Formula	Case	Functional	Remark	Transition-state energy (relative to the separated reactants) [eV]	Activation barrier (from the adsorbed state) [eV]
amorphous SiO2 film surface with an areal OH density of 4.1/nm²	reaction O-H* + Mo(NtBu)2(NMe2)2 → O-Mo(NtBu)2(NMe2)* + HNMe2 (Mo(NtBu)2(NMe2)2 = bis(tert-butylimido)bis(dimethylamido)molybdenum) at a full inhibitor layer of butylphosphonic acid (bound by BuPO3H2 + OH* → PC4H10O3* + H2O; 3.4 per nm²), less one molecule per cell,, 1.45 nm² cell	optB88-vdW//r2SCAN+rVV10	not checked against measurements; a lower path may exist; one patch of a glass that a learned potential made; the slab has a lower form	-0.69	0.89
clean ruthenium (0001) surface	reaction [C2H3O2]* + Ta(NMe2)5 → NMe2* + [C2H3O2]Ta(NMe2)4* (Ta(NMe2)5 = pentakis(dimethylamido)tantalum) at a full inhibitor layer of acetic acid (bound by AcOH → C2H3O2* + ½ H2; 7.6 per nm²), less one molecule per cell,, 1.57 nm² cell	optB88-vdW//r2SCAN+rVV10	not checked against measurements; from a constrained structure, not a true saddle	3.01	3.82
clean tungsten (110) surface	reaction [C4H3N]H* + Hf(NMe2)4 → [C4H3N]Hf(NMe2)3* + HNMe2 (Hf(NMe2)4 = tetrakis(dimethylamido)hafnium) at a full inhibitor layer of pyrrole (bound by pyrrole → C4H4N* + ½ H2; 4.7 per nm²), 1.48 nm² cell	rev-vdW-DF2//r2SCAN+rVV10	not checked against measurements; an unconfirmed saddle	0.38	1.29